Crystal, Case, Functional, Remark, "Core-level As 3d5/2 binding energy (from the vacuum level of the adsorbate-free surface, calibrated to one measured line) [eV]"
bare GaAs(110), "surface As atom (bonded to 3 Ga, and to Si of the adsorbate; 0.4 Å below the adsorbate-free surface's top heavy atom) beside reacted SiH2Cl2 (split into ClH2Si (on As) and Cl (on Ga)), coverage 0.74 per nm²", HSE06 ΔSCF on r2SCAN+rVV10 geometries, "its lab check passed, but had no case like this; its calibration, in a metal, may not carry over; other products may be lower", 46.27